Calculated properties

## monoclinic Mg₂Zn₃O₅ [Cm, monoclinic], -1% equibiaxial strain in (001)
r2SCAN meta-GGA results
ΔE vs. the undeformed cell: 1.145 meV/atom
mean biaxial stress (tension positive): -1.450 GPa

## orthorhombic TaW₄Mo₃ [Cmmm, orthorhombic], uniaxial strain ∥ [010]: +2%, transverse dimensions constant
PET-OMat-S (machine-learned potential) results
ΔE vs. the undeformed cell: 8.031 meV/atom
σ (uniaxial, tension positive): 7.762 GPa

## trigonal NbZr₂O₆ [P3̄m1, trigonal], +3.6% biaxial strain in (0001), no Poisson relaxation
WC results
ΔE vs. the undeformed cell: 45.42 meV/atom
mean biaxial stress (tension positive): 17.29 GPa

## tetragonal Sr₂TiNbO₆ [P4/mmm, tetragonal], +0.5% equibiaxial strain in (001)
PET-MAD-S 1.6 (machine-learned potential) results
ΔE vs. the undeformed cell: 0.745 meV/atom
mean biaxial stress (tension positive): 1.875 GPa

## orthorhombic TaNbMo₂Al₁₂ [Pmmm, orthorhombic], +1.5% equibiaxial strain in (001)
PET-OMat-S (machine-learned potential) results
ΔE vs. the undeformed cell: 5.686 meV/atom
mean biaxial stress (tension positive): 3.826 GPa

## tetragonal TiVO₄ [I4₁md, tetragonal], +2.25% biaxial strain in (001), no Poisson relaxation
DFT (PBEsol) results
remark: doubtful
ΔE vs. the undeformed cell: 14.01 meV/atom

## beta-Si₃N₄, +2% [112̄0] uniaxial strain
PET-MAD-S 1.6 (machine-learned potential) results
ΔE vs. the undeformed cell: 3.973 meV/atom
σ (uniaxial, tension positive): 6.206 GPa

## AlBN2 [R3m], +1% uniaxial strain along [0001], other dimensions held
DFT (PBEsol) results
ΔE vs. the undeformed cell: 1.621 meV/atom
σ (uniaxial, tension positive): 6.586 GPa

## hexagonal Ca₃Ag₃PAs₂ [P6̄, hexagonal], +1.2% equibiaxial strain in (0001)
DFT (PBEsol) results
ΔE vs. the undeformed cell: 2.310 meV/atom
mean biaxial stress (tension positive): 1.510 GPa

## tetragonal Hf₂N [P4₂/mnm, tetragonal], +1.2% equibiaxial strain in (110)
PET-OMat-S (machine-learned potential) results
ΔE vs. the undeformed cell: 4.299 meV/atom
mean biaxial stress (tension positive): 3.304 GPa

## monoclinic BaSbCl [Cc, monoclinic], uniaxial strain ∥ [010]: +1.5%, transverse dimensions constant
DFT (PBEsol) results
remark: doubtful: a control may not isolate what it is meant to, or may not be quite as described
ΔE vs. the undeformed cell: 1.577 meV/atom
σ (uniaxial, tension positive): 0.329 GPa

## Ga2Al2GeO8 [Cm], +1% uniaxial strain along [001]
DFT (PBEsol) results
ΔE vs. the undeformed cell: 0.732 meV/atom
σ (uniaxial, tension positive): 2.407 GPa